TiCrN2 (110) [P4/mmm, tetragonal], slab thickness = 8.4 Å by r2SCAN => work function 3.4 eV
L10 PdNi [P4/mmm], (110) surface, 7.5 Å film by RPBE => work function 4.8 eV